DFT results

Compound  Case  Theory  Remark  Thermochemical threshold energy at 0 K [eV]
reaction RuF₅(g) + e⁻ → RuF₄(g) + F⁻(g)  -  B2GP-PLYP-D3(BJ)//ωB97X-D3(BJ)  not checked against measurements  -0.76
gas-phase dissociative electron attachment e⁻ + n-C3F7OCH3 → C2F5⁻ + CH3OCF2  parent molecule: heptafluoropropyl methyl ether  B2GP-PLYP-D3(BJ)//ωB97X-D3(BJ)  not checked against measurements  1.99
the gas-phase ion-pair formation e⁻ + Nb(NtBu)H3 → NbH3⁻ + NtBu⁺ (rearranged) + e⁻  -  PBE0-D3(BJ)//ωB97X-D3(BJ)  not checked against measurements; the double hybrid and the other functionals disagree  10.31
reaction CH₃CHF(g) + e⁻ → CH₃CH(g) + F⁻(g)  parent molecule: 1-fluoroethyl radical  CCSD(T)//ωB97X-D3(BJ)  not checked against measurements; a ground state's spin is unsure  1.81
gas-phase dissociative ionization e⁻ + PH2(SiMe3) → PH(SiMe3) + H⁺ + 2 e⁻  -  ωB97M-V//ωB97X-D3(BJ)  not checked against measurements  16.95
reaction GeCl₄(NH₃)(g) + e⁻ → GeCl₃(NH₃)(g) + Cl⁻(g)  -  PBE0-D3(BJ)//ωB97X-D3(BJ)  not checked against measurements  -0.23
gas-phase electron-impact dissociative ionization e + FeI(CO)₄ → FeI(CO)₃⁺ + CO + 2e  -  r2SCAN-D4//ωB97X-D3(BJ)  not checked against measurements; a ground state's spin is unsure  9.96
gas-phase dissociative ionization e⁻ + Al(allyl)3 → Al(allyl)2 + allyl⁺ + 2 e⁻  -  PBE0-D3(BJ)//ωB97X-D3(BJ)  not checked against measurements  10.71